First-principles data

ωB97X-D3(BJ) predicts that the O-atom transfer CrO2Cl2(g) + CO(g) → CrOCl2(g) + CO2(g) has a Cr Hirshfeld charge (first product) of 0.68 e, a C–O internuclear separation for the new bond in the second-listed product of 1.16 Å, a Mayer bond order of the second product's new carbon–oxygen bond of 2.11 and a C Hirshfeld charge (product 2) of 0.35 e.